Computed values

Crystal, Space group, System, Theory, Remark, Result, measured
orthorhombic titanium trialuminide, Cmmm, lattice parameters set to CuAl3 values, PBE, -, electronic DOS in a window of about ±0.2 eV centered on the Fermi energy 0.533 states/eV per atom; mean carrier speed at the Fermi energy 4.741 10⁵ m/s, -
gamma-CuTi-type AgZr, -, uniaxial strain ε = +1.2% along [110], PBEsol, -, a-axis lattice constant 3.467 Å; c lattice constant 6.481 Å; crystal density 8.490 g/cm3; mean distance to the closest neighbouring atom 2.873 Å; minimum distance from Zr to its nearest neighbors 2.895 Å; longest Zr bond length in the first coordination shell 3.467 Å, "unstrained AgZr (B11, P4/nmm): a = 3.471, c = 6.603 Å"
trigonal GaBP2, P3m1, -, PET-MAD-S 1.6 (machine-learned potential), without LO-TO splitting, highest-frequency Γ mode without LO–TO splitting 713 cm⁻¹, -
TiMoN2, P63/mmc, -, PBEsol, -, calculated E_g 0.00 eV, -